DFT results

Compound; Method; Remark; Thermochemical onset at 0 K [eV]
gas-phase electron-impact dissociative ionization SiH2(AsH3) + e⁻ → H⁺ + SiH(AsH3) + 2e⁻; r²SCAN-D4//ωB97X-D3(BJ); not checked against measurements; 16.67
the gas-phase dissociative electron attachment e⁻ + SiH3(SMe) → SiH3⁻ + SMe; PBE0-D3(BJ)//ωB97X-D3(BJ); not checked against measurements; 2.15
the gas-phase dissociative electron attachment e⁻ + InCl2(SMe) → InCl2 + SMe⁻; B2GP-PLYP-D3(BJ)//ωB97X-D3(BJ); not checked against measurements; 1.05
the gas-phase dissociative ionization e⁻ + WOCl4(AsH3) → WOCl4⁺ + AsH3 + 2 e⁻; PBE0-D3(BJ)//ωB97X-D3(BJ); not checked against measurements; 10.62
HfCl(OH)2⁺ + OH⁻ channel in the electron-impact ion-pair dissociation of gas-phase HfCl(OH)3; r²SCAN-D4//ωB97X-D3(BJ); not checked against measurements; 10.87
the gas-phase dissociative electron attachment e⁻ + BiH → Bi + H⁻; B2GP-PLYP-D3(BJ)//ωB97X-D3(BJ); not checked against measurements; 1.61
reaction WClBr3(g) + e⁻ → WBr3⁺(g) + Cl⁻(g) + e⁻; PBE0-D3(BJ)//ωB97X-D3(BJ); "not checked against measurements; a ground state's spin is unsure"; 8.34
the gas-phase dissociative ionization e⁻ + MoSF3 → MoSF2 + F⁺ + 2 e⁻; r²SCAN-D4//ωB97X-D3(BJ); not checked against measurements; 22.36